Computed values

When tetragonal Cs₂K₂AuCl₃ (P4/mmm) is calculated with DFT (r2SCAN), the conduction-band effective mass is 0.75 m0.

We ran DFT (r2SCAN) on orthorhombic Ga₆AsSb₅ (Pmm2) (remark: doubtful: the gap is so narrow that the bands may be inverted) and found that its conduction-band effective mass is 0.02 m0.

When trigonal Sr₃Mg₂Cu₂As₄ (P3̄m1) is calculated with DFT (r2SCAN), the conduction-band effective mass is 0.63 m0.

When Zn2InAl3O8 (R-3m) is calculated with DFT (r2SCAN), the conduction-band effective mass is 0.33 m0.

We ran DFT (PBEsol) on monoclinic CaPbSn₂Te₄ (P2/m) (remark: doubtful) and found that its conduction-band effective mass is 0.11 m0.

When monoclinic LaHSe₂ (P2₁/m) is calculated with DFT (r2SCAN), the conduction-band effective mass is 1.53 m0.

We ran DFT (PBEsol) on rhombohedral K₃Ag₃P₂ (R3̄m) and found that its conduction-band effective mass is 0.28 m0.

When monoclinic PbSnS₃ (C2/m) is calculated with DFT (r2SCAN), the conduction-band effective mass is 0.35 m0.

We ran DFT (PBEsol) on tetragonal AgAu₂TlTiS₄ (P4̄2m) and found that its conduction-band effective mass is 0.86 m0.

We ran DFT (r2SCAN) on monoclinic InAl₆P₄Sb₃ (Cm) and found that its conduction-band effective mass is 0.35 m0.

We ran DFT (LDA) on trigonal Cd₂Be₄S₃Se₃ (P3m1) and found that its conduction-band effective mass is 0.23 m0.

We ran vdW-DF3-opt1 on orthorhombic Ca₂TiO₄ (Pbam) and found that its conduction-band effective mass is 1.87 m0.

We ran DFT (PBEsol) on ScInZn2Rh2O8 (C2/m) and found that its conduction-band effective mass is 0.53 m0.

When tetragonal B₂CSe (I4̄2d) is calculated with DFT (PBEsol), the conduction-band effective mass is 0.32 m0.

When rhombohedral Hg₃Zn₂S₄Te (R3m) is calculated with HISS, the conduction-band effective mass is 0.12 m0.

We ran r2SCAN+D3(BJ)-ATM on monoclinic Hg₂Zn₂Se₃S (C2) and found that its conduction-band effective mass is 0.06 m0.

We ran rVV10 on trigonal SiBiTe₃ (P3̄1m) (remark: doubtful) and found that its conduction-band effective mass is 0.10 m0.

We ran DFT (r2SCAN) on tetragonal BaMgGeSe₄ (P4/nbm) and found that its conduction-band effective mass is 0.46 m0.

When monoclinic RhClI₂ (C2/m) is calculated with SCAN+rVV10, the conduction-band effective mass is 1.00 m0.

We ran DFT (r2SCAN) on trigonal InGa₅As₆ (P31m) and found that its conduction-band effective mass is 0.05 m0.

When monoclinic CsRbIn₂O₂ (Cm) is calculated with SOGGA, the conduction-band effective mass is 0.42 m0.

When rhombohedral CaSrSTe (R3m) is calculated with WC, the conduction-band effective mass is 0.39 m0.

When monoclinic Ga₂AlInAs₃Sb (Cm) is calculated with hybrid DFT (HSE06), the conduction-band effective mass is 0.07 m0.

When monoclinic Y₄GeO₈ (C2/m) is calculated with DFT (PBEsol), the conduction-band effective mass is 0.59 m0.